Simulation summary

DFT-PBE gives a (11-20)-oriented PtCuAl3 surface (space group P3m1, No. 156) (t_film = 4.2 Å) an E_vac − EF of 4.65 eV. DFT-PBE gives a neutral Te-on-Sb antisite (site 2 of 2) in a sheet of GeSb2Te4 (28-atom cell) (remark: doubtful) an E_vac − EF of 5.08 eV. r²SCAN+rVV10 gives the (001) surface of CoNiGeSi (space group P21) (13.6 Å film) an E_vac − EF of 4.64 eV. DFT-PBEsol predicts that a (0001)-oriented Ti3Pb surface (space group P63/mmc, No. 194) (t_film = 7.1 Å) has an E_vac − EF of 4.23 eV. DFT-PBEsol gives a (110)-oriented rocksalt ZrN surface (t_film = 11.3 Å) an E_vac − EF of 2.84 eV. In the lab, ZrN (Fm-3m) shows a work function of 3.9 eV. PBEsol+U gives vanadium at the Hf position in a sheet of HfSTe (in-plane strain εxx = εyy = +2%, 25% V) (remark: doubtful) an E_vac − EF of 5.40 eV. DFT-PBEsol gives the (001) surface of C54 TiSi2 (space group Fddd) (8.5 Å film) an E_vac − EF of 3.78 eV. Measurements on TiSi2 (Fddd) find a work function of 4 eV (approximate mid-value of reported values). rev-vdW-DF2 predicts that a thin (100)-oriented layer of ThCu2Ge2 (thickness: approx. 8 Å, indexing: ordered cell, substitution: Au for outermost Cu) has an E_vac − EF of 4.68 eV. DFT (r2SCAN) predicts that a (100)-oriented Sr2Pt2Cd surface (space group Immm, No. 71) (t_film = 9.1 Å) has an E_vac − EF of 2.95 eV. rVV10 gives a thin (100)-oriented layer of NiGe (around 8 angstroms thick, outermost germanium swapped out for silicon) an E_vac − EF of 4.91 eV. DFT (LDA) gives the (10-10) surface of Pb5Sb (space group R32) (6.9 Å film) an E_vac − EF of 3.85 eV. DFT-PBE predicts that a (11-20)-oriented ordered W0.5Mo0.5N surface (space group P3m1, No. 156) (t_film = 4.4 Å) has an E_vac − EF of 3.60 eV. DFT-PBE predicts that a (100)-oriented MnSnGe surface (space group P4/nmm, No. 129) (t_film = 4.3 Å) (remark: not the ground state) has an E_vac − EF of 4.24 eV. PBE+D3(BJ) gives a free-standing 2D crystal of Td-TaIrTe4 (2 monolayers) an E_vac − EF of 4.32 eV. DFT-PBE predicts that a thin (001)-oriented layer of Nb (around 12 angstroms thick, outermost niobium swapped out for titanium) has an E_vac − EF of 3.33 eV. DFT-PBE predicts that the (100) surface of Ni3Fe (space group Pmmn) (4.0 Å film) has an E_vac − EF of 4.65 eV. DFT (r2SCAN) predicts that a (10-11)-oriented ZrCo6Ge6 surface (space group P6/mmm, No. 191) (t_film = 7.6 Å) has an E_vac − EF of 4.89 eV. DFT (LDA) predicts that a (10-10)-oriented WMo2 surface (space group P-3m1, No. 164) (t_film = 15.3 Å) has an E_vac − EF of 4.38 eV. DFT (LDA) predicts that a thin (11-20)-oriented layer of HgIn (around 7 angstroms thick, outermost mercury swapped out for thallium) has an E_vac − EF of 4.13 eV. DFT-PBEsol gives a (100)-oriented SrCu2Sb2 surface (space group P4/nmm, No. 129) (t_film = 4.5 Å) an E_vac − EF of 3.89 eV. DFT-PBE gives a (100)-oriented AuSn2Sb2 surface (space group Aea2, No. 41) (t_film = 13.1 Å) an E_vac − EF of 4.06 eV. DFT-PBE gives the (11-20) surface of PdCoOSe (space group R3m) (9.5 Å film) an E_vac − EF of 5.01 eV. DFT (r2SCAN) gives a (10-10)-oriented LiC6 surface (space group P6/mmm, No. 191) (t_film = 3.7 Å) an E_vac − EF of 6.43 eV. r²SCAN+rVV10 predicts that the (100) surface of AuTlSe2 (space group I-4m2) (5.5 Å film) has an E_vac − EF of 5.06 eV. PBE+D3 predicts that a (100)-oriented Sr2Ca2Bi2O surface (space group Imm2, No. 44) (t_film = 12.0 Å) (remark: doubtful) has an E_vac − EF of 2.44 eV. DFT (LDA) gives a free-standing 2D crystal of Mo3ReS8 (space group Cm, No. 8) (layer number N = 1) an E_vac − EF of 4.41 eV. PW91 predicts that a (100)-oriented ordered Zr0.8Ti0.2C surface (space group C2/m, No. 12) (t_film = 4.7 Å) has an E_vac − EF of 3.21 eV. DFT (r2SCAN) predicts that a (11-20)-oriented ordered InP0.5Sb0.5 surface (space group R-3m, No. 166) (t_film = 4.0 Å) has an E_vac − EF of 4.77 eV. r²SCAN+D3(BJ) predicts that a sheet of NbSnS4 (space group P2/m) (1 layer) has an E_vac − EF of 5.75 eV. DFT-PBE predicts that a (100)-oriented rutile-type CrO2 surface (t_film = 4.4 Å) has an E_vac − EF of 5.89 eV. DFT-PBEsol gives a (110)-oriented ordered Hf0.5Ti0.5C surface (space group P4/mmm, No. 123) (t_film = 8.9 Å) an E_vac − EF of 4.16 eV. DFT-PBE predicts that a (010)-oriented ordered NiGe0.5Si0.5 surface (space group Pmc21, No. 26) (t_film = 11.2 Å) has an E_vac − EF of 4.10 eV.